Computed values

- corundum (Al2O3), Ga_Al–Ca_Al complex, charge 0, spin 1/2, about C1 symmetry, nucleus: Ca with 6 O at 2.08 to 2.32 Å, part of the defect, 4.13 Å from the atom with the most spin: HSE06 (remark: the isotropic part lacks core polarization) principal ⁴³Ca hyperfine coupling smallest in magnitude -5.69 MHz, intermediate-magnitude principal value of the ⁴³Ca hyperfine tensor -5.71 MHz, ⁴³Ca hyperfine tensor eigenvalue of largest absolute value -14.6 MHz